Simulation summary

Within hybrid DFT (HSE06), O interstitial defect in the vicinity of the monoclinic HfO$_2$(001)/a-SiO$_2$ interface (6.3 Å into the monoclinic HfO2 from interface 1, bonded to 3 Hf + 1 O at charge +2, bonded to 3 Hf at charge -2) (remark: one site in one model; a metastable level; this method missed its lab check) is found to have a CTL (+2/+1) relative to the m-HfO$_2$ VBM of 1.77 eV, a depth of the +2/+1 charge transition level (CTL) below the CB edge of monoclinic HfO$_2$ of 3.92 eV, a defect level (+2/+1) above E$_V$ of a-SiO$_2$ of 2.33 eV, a separation between the amorphous SiO$_2$ conduction-band edge and the +2/+1 trap level, E$_C$ − E$_t$ of 5.14 eV, a CTL (+1/0) relative to the m-HfO$_2$ VBM of 1.14 eV and a depth of the +1/0 charge transition level (CTL) below the CB edge of monoclinic HfO$_2$ of 4.54 eV.